Calculated properties

According to r2SCAN meta-GGA, KNaO (P4/nmm, tetragonal) has a formation energy of -1.3 eV/atom.
At the r2SCAN meta-GGA level, L10 PtHg shows a formation energy of 0.0 eV/atom.
At the r2SCAN meta-GGA level, zirconium thallium carbide MAX phase shows a formation energy of -0.8 eV/atom.
According to r2SCAN meta-GGA, NaNiH3 (Pm-3m, cubic) has a formation energy of -0.2 eV/atom.